Computed values

rev-vdW-DF2 gives ZrBr adsorbed on Al-terminated D023-ZrAl3(110) a shortest bond from adsorbate Zr to surface Al of 2.77 Å and a Zr-Br bond length within the adsorbate of 2.52 Å.